SnGe3Te4 in C2/m, +1.6% uniaxial strain along [001] by PET-MAD-S 1.6 (machine-learned potential) => energy relative to the unstrained cell 1.155 meV/atom, uniaxial stress, positive in tension 0.822 GPa
TiAl3C3 in P6_3/mmc, #194, under biaxial strain of -1% in the (0001) plane by GGA-PBE => energy relative to the unstrained cell 3.218 meV/atom, mean in-plane stress, positive in tension -4.713 GPa
Sr2Pb2O3S in Fmm2, #42, under biaxial strain of +0.8% in the (001) plane by rev-vdW-DF2 => energy relative to the unstrained cell 0.645 meV/atom, mean in-plane stress, positive in tension 0.677 GPa
BN in P-6m2, #187, under biaxial strain of +1% in the (0001) plane by GFN1-xTB (tight binding) => energy relative to the unstrained cell 6.030 meV/atom, mean in-plane stress, positive in tension 10.21 GPa
TaNbW2 in P2/m, +1% biaxial strain in the (001) plane by MACE-MPA-0 (machine-learned potential) => energy relative to the unstrained cell 3.497 meV/atom, mean in-plane stress, positive in tension 3.276 GPa
YCu4Al8 in I4/mmm, #139, under biaxial strain of +2% in the (100) plane by SevenNet-l3i5 (machine-learned potential) => energy relative to the unstrained cell 5.920 meV/atom, mean in-plane stress, positive in tension 3.014 GPa
B2NAs in P-4m2, #115, +1% biaxial strain parallel to (110), zero out-of-plane strain by r²SCAN => energy relative to the unstrained cell 2.918 meV/atom, mean in-plane stress, positive in tension 5.105 GPa
GeSiO4 in P2_1/c, #14, under biaxial strain of +1.2% in the (010) plane by PET-MAD-S 1.6 (machine-learned potential) => energy relative to the unstrained cell 3.919 meV/atom, mean in-plane stress, positive in tension 6.102 GPa
MgZnO2 in R-3m, -1.2% biaxial strain in the (0001) plane by GGA-PBEsol => energy relative to the unstrained cell 3.379 meV/atom, mean in-plane stress, positive in tension -4.515 GPa
CoAu2Cu in C2/m, #12, +2% biaxial strain parallel to (100), zero out-of-plane strain by EAM (force field) => energy relative to the unstrained cell 12.45 meV/atom, mean in-plane stress, positive in tension 6.651 GPa
MgZn2Te3 in Cm, #8, uniaxial strain ∥ [100]: +1% by GGA-PBEsol => energy relative to the unstrained cell 0.461 meV/atom, uniaxial stress, positive in tension 0.498 GPa
Co3NiSiPb in P3m1, #156, uniaxial strain ∥ [0001]: -1% by MACE-MPA-0 (machine-learned potential) => energy relative to the unstrained cell 0.058 meV/atom, uniaxial stress, positive in tension -0.124 GPa
Al3PAs2 in Imm2, #44, uniaxial strain ∥ [010]: +2% by PET-OMAD-S (machine-learned potential) => energy relative to the unstrained cell 2.679 meV/atom, uniaxial stress, positive in tension 1.944 GPa
Zn4WO7 in F-43m, #216, under biaxial strain of -1% in the (111) plane by LDA (remark: doubtful) => energy relative to the unstrained cell 1.978 meV/atom
Mg2CdZn2Te5 in Imm2, #44, under biaxial strain of +1.5% in the (010) plane by GGA-PBEsol => energy relative to the unstrained cell 3.204 meV/atom, mean in-plane stress, positive in tension 1.090 GPa
Cd2Hg2S3Se in P3m1, #156, under biaxial strain of +1% in the (10-10) plane by Stillinger-Weber (force field) => energy relative to the unstrained cell 1.800 meV/atom, mean in-plane stress, positive in tension 1.115 GPa
Mo6PtAl in Pm-3, #200, uniaxial strain ∥ [001]: -1% by EAM (force field) => energy relative to the unstrained cell 1.703 meV/atom, uniaxial stress, positive in tension -3.371 GPa
GeSe, 2D sheet, -1.5% in-plane biaxial strain by PET-OMat-S (machine-learned potential) (remark: doubtful: it relaxed to a cell whose proportions differ from the given one's by over 8%) => energy relative to the unstrained cell 3.141 meV/atom, mean in-plane stress, positive in tension -0.825 N/m
In6PAs3Sb2 in P3m1, #156, -3.6% biaxial strain parallel to (0001), zero out-of-plane strain by GGA-PBE => energy relative to the unstrained cell 32.64 meV/atom, mean in-plane stress, positive in tension -4.770 GPa
InAlN2 in P3m1, +1% uniaxial strain along [0001] by LDA => energy relative to the unstrained cell 1.180 meV/atom, uniaxial stress, positive in tension 3.045 GPa
In5N2P3 in Cm, #8, -3% biaxial strain parallel to (11-20), zero out-of-plane strain by PET-OMat-S (machine-learned potential) => energy relative to the unstrained cell 22.96 meV/atom, mean in-plane stress, positive in tension -5.935 GPa
Na2TeO3 in Pma2, #28, uniaxial strain ∥ [100]: +0.75% by RPBE (remark: doubtful: it includes the strain energy of another functional's geometry) => energy relative to the unstrained cell -2.159 meV/atom
6H-ZnS, under biaxial strain of +1.6% in the (0001) plane by PET-OMat-S (machine-learned potential) => energy relative to the unstrained cell 4.682 meV/atom, mean in-plane stress, positive in tension 2.265 GPa
NiAg2Al5 in Pmm2, #25, under biaxial strain of +1.2% in the (001) plane by EAM (force field) (remark: doubtful: it relaxed to a cell whose proportions differ from the given one's by over 8%) => energy relative to the unstrained cell 2.277 meV/atom, mean in-plane stress, positive in tension 1.866 GPa
In2Ga2AsSb3 in Cm, #8, under biaxial strain of +0.5% in the (001) plane by r²SCAN => energy relative to the unstrained cell 0.439 meV/atom, mean in-plane stress, positive in tension 0.460 GPa
CdI2-type SnSe2, +2.25% [11-20] uniaxial strain, lateral dimensions fixed by PET-OMat-S+D3(BJ) (machine-learned potential) => energy relative to the unstrained cell 3.902 meV/atom, uniaxial stress, positive in tension 2.067 GPa
Ga5AlN6 in P3m1, -1.2% biaxial strain in the (0001) plane by MACE-MPA-0 (machine-learned potential) => energy relative to the unstrained cell 4.185 meV/atom, mean in-plane stress, positive in tension -4.944 GPa
Ti2Ni2GeSi in P21/m, -0.5% biaxial strain in the (010) plane by LDA => energy relative to the unstrained cell 0.663 meV/atom, mean in-plane stress, positive in tension -1.560 GPa
Sn3Ge3N8 in Pm, #6, under biaxial strain of -1.5% in the (001) plane by GGA-PBEsol => energy relative to the unstrained cell 3.822 meV/atom, mean in-plane stress, positive in tension -2.793 GPa
ScInN2 in R-3m, +2% biaxial strain in the (0001) plane by GGA-PBE => energy relative to the unstrained cell 12.19 meV/atom, mean in-plane stress, positive in tension 7.651 GPa
BaSrHfTiO6 in F-43m, #216, under biaxial strain of -2.4% in the (001) plane by PET-MAD-S 1.6 (machine-learned potential) => energy relative to the unstrained cell 18.85 meV/atom, mean in-plane stress, positive in tension -9.966 GPa
Zn2SSe in P3m1, -1.5% biaxial strain in the (0001) plane by MACE-MPA-0 (machine-learned potential) => energy relative to the unstrained cell 4.182 meV/atom, mean in-plane stress, positive in tension -2.078 GPa